{"formula": "thermal ALD of Mo on Mo(110) from MoH2(EtCp)2, then N2O", "case": "doses: 10 Pa for 2 s then 100 Pa for 10 s, with 5 s purges", "xc": "a mean-field microkinetic model on r2SCAN+rVV10//rev-vdW-DF2 (worse than guessing on published processes)", "remark": "this model missed its lab check; the precursor already loosens a ligand as it lands; the model has no sink for the precursor's carbon, so any that stays limits growth; saturation is unsure, as dense layers rebuild the surface; no growth of Mo, with solid MoO2 favoured; that may be false, as this functional puts deposition too far uphill", "net Mo growth per cycle (100 °C) [atoms/nm²]": 0.00, "net Mo growth per cycle (200 °C) [atoms/nm²]": 0.00, "net Mo growth per cycle (300 °C) [atoms/nm²]": 0.00, "net Mo growth per cycle (400 °C) [atoms/nm²]": 0.00}